DFT results

When Ag on Ce's site in ceria (CeO2) (Fm-3m) is calculated with DD-RSH-CAM, the r_min(Ag–O), charge state q = +2 is 1.95 angstrom, the Ag off-site displacement, q = +2 is 1.14 angstrom, the r_min(Ag–O), charge state q = -1 is 1.96 angstrom, the Ag off-site displacement, q = -1 is 1.08 angstrom, the r_min(Ag–O), charge state q = -3 is 2.57 angstrom and the Ag off-site displacement, q = -3 is 0.00 angstrom.
When Ag_{Si} in zircon-type ZrSiO4 is calculated with r²SCAN (remark: this charge state isn't settled), the r_min(Ag–O), charge state q = +3 is 1.88 angstrom, the Ag off-site displacement, q = +3 is 1.22 angstrom, the r_min(Ag–O), charge state q = +2 is 1.88 angstrom, the Ag off-site displacement, q = +2 is 1.10 angstrom, the r_min(Ag–O), charge state q = 0 is 1.88 angstrom and the Ag off-site displacement, q = 0 is 0.52 angstrom.
We ran HSE06 on Ag on Hf's site in HfO2 (P42/nmc) and found that its r_min(Ag–O), charge state q = +1 is 1.92 angstrom, its Ag off-site displacement, q = +1 is 0.26 angstrom, its r_min(Ag–O), charge state q = -2 is 2.11 angstrom, its Ag off-site displacement, q = -2 is 0.17 angstrom, its r_min(Ag–O), charge state q = -3 is 2.38 angstrom and its Ag off-site displacement, q = -3 is 0.00 angstrom.
We ran DD-RSH-CAM on Ag_{i} in rhombohedral perovskite LaAlO3 (remark: the guest may have taken a host atom's site) and found that its r_min(Ag–O), charge state q = -1 is 2.26 angstrom.